At the rev-vdW-DF2 level, Pt cluster with 6 atoms on a free-standing MoS₂ single layer containing V_S at one in 16 top S sites (most stable configuration found, no reaction with the surface) (remark: the same calculation in r2SCAN+rVV10 missed its lab check; the program warned about an electronic state) shows a binding energy per atom against free atoms (positive if bound) of 4.58 eV.